First-principles data

r²SCAN+rVV10 gives Cs₃BaSr₂Br₉ (P-3m1) a distance to the convex hull of 75 meV per atom, a cohesive energy per atom of 3.70 eV atom⁻¹ and a density ρ of 3.62 g/cm³.
r2SCAN gives Cu₃SnO₄ (Cm) a C11 of 92.6 GPa, a C12 of 53.9 GPa, a C13 of 67.7 GPa, a C22 of 190 GPa, a C23 of 80.3 GPa and a C33 of 102 GPa.
r²SCAN+U predicts that SrInUBr₆ (P-31c) has an absolute difference between majority- and minority-spin VBM energies of 1.21 eV and a conduction band edge splitting ΔEc between spin channels of 0.32 eV.
r²SCAN shifted to the HSE06 gap gives Sr2ZnH6 (P-3m1) a n(E ⊥ c) at 589 nm of 2.30 and an index of refraction for c-polarized light (589 nm) of 2.25.
r2SCAN predicts that PrCo₂As₂ (I4/mmm) has a Co site magnetic moment without 4f moments of 0.99 μB.
r²SCAN+rVV10 predicts that KPb₂NpCl₈ (P2/m) has a 300 K effective density of valence-band states NV of 7.7e+20 cm⁻³, a valence-band separation Ev1 − Ev2 within the VBM spin channel of 0.08 eV and a depth of the opposite-spin valence-band top below the VBM of 1.90 eV.
r²SCAN+U gives CsNaFe₉(PO₄)₆F₂ (P-1) a distance to the convex hull of 2 meV per atom and a density ρ of 4.01 g/cm³.
r2SCAN predicts that Ba₂Au₃Ga₄Sb (P-4m2) has an optical dielectric constant (real part, 633 nm) of -2.7 and an imaginary part of the dielectric function at 633 nm of 19.
r2SCAN predicts that C₁₉H₁₅F₃N₂ (P-1) has a band gap Eg neglecting spin-orbit coupling (r2SCAN) of 2.73 eV.
HSE06 predicts that C₁₀H₁₆O₂ (P2₁) has a calculated band gap of 6.18 eV.
r2SCAN predicts that Ba₃TiSn₂O₉ (P-3m1) has an average net Bader charge per Ba atom of 1.58 e, an average net Bader charge per Ti atom of 2.34 e, an average net Bader charge per Sn atom of 2.57 e and an average net Bader charge per O atom of -1.36 e.
r2SCAN predicts that SrPtIn₃ (Pnma) has a density of states at the Fermi energy of 0.31 per eV per atom.
r²SCAN+rVV10 predicts that Li2TeO3 (C2/c) has a calculated direct band gap of 4.10 eV and a calculated band gap including spin-orbit coupling of 3.89 eV.
r²SCAN+rVV10 gives Ca₃PdBi₃ (C2/m) an electric field gradient Vzz at Pd of 3.87 ×10²¹ V/m², a Pd-site field-gradient asymmetry parameter of 0.50, a magnitude of CQ(Pd) of 61.7 MHz and a highest nuclear quadrupole resonance frequency of palladium of 17.7 MHz.
r2SCAN predicts that ErMoC₂ (Pnma) has a C11 of 369 GPa, a C12 of 139 GPa, a C13 of 145 GPa, a C22 of 316 GPa, a C23 of 150 GPa and a C33 of 372 GPa.
r2SCAN predicts that Mg₂Au₃Ga (P-3m1) (remark: metallic, and in good metals electrons carry most of the heat) has a B/G of 5.72, a longitudinal sound velocity vL of 3.23 km/s, a speed of sound (transverse waves) of 1.22 km/s, an average sound velocity of 1.38 km/s, a θ_Debye of 160 K and a minimum phonon thermal conductivity of 0.47 W/(m K).
r²SCAN+rVV10 gives C₈H₁₇NO₂ (P2₁) an average net Bader charge per C atom of 0.29 e, an average net Bader charge per H atom of 0.08 e, an average net Bader charge per O atom of -1.28 e and an average net Bader charge per N atom of -1.12 e.
r2SCAN gives Rb₂MnIr₃O₁₂ (R-3m) a total magnetic moment per atom of 0.14 μB per atom.
r²SCAN+U predicts that CeCmV2O8 (I-4m2) has a 300 K effective density of valence-band states NV of 1.6e+21 cm⁻³ and a valence-band separation Ev1 − Ev2 within the VBM spin channel of 2.34 eV.
r2SCAN gives CaPbGa₄O₈ (Imm2) a Pb 6s electron count per atom (filled states) of 1.8, an occupied Pb 6s band center relative to the valence band maximum of -5.49 eV, a Pb 6p electron count per atom (filled states) of 0.8, an occupied Pb 6p band center relative to the valence band maximum of -2.27 eV, a Ga 4s electron count per atom (filled states) of 0.5 and an occupied Ga 4s band center relative to the valence band maximum of -5.19 eV.
r²SCAN shifted to the HSE06 gap predicts that AuInGeSe₃ (Cmcm) has a na(589 nm) of 4.62, a refractive index nb at 589 nm of 4.69 and an index of refraction for c-polarized light (589 nm) of 5.92.
r2SCAN gives Mn₃ZnC (Pm-3m) a bulk modulus K of 120 GPa.
r2SCAN predicts that Y₅Rh₂Ge (I4/mcm) has an electric field gradient Vzz at Rh of -6.77 ×10²¹ V/m², a Rh-site field-gradient asymmetry parameter of 0.54, an electric field gradient Vzz at Ge of -0.86 ×10²¹ V/m², a Ge-site field-gradient asymmetry parameter of 0.00, a magnitude of CQ(Ge) of 4.07 MHz and a highest nuclear quadrupole resonance frequency of germanium of 0.678 MHz.
r2SCAN gives Sc₂Al (P6₃/mmc) a total magnetic moment per atom of 0.26 μB per atom.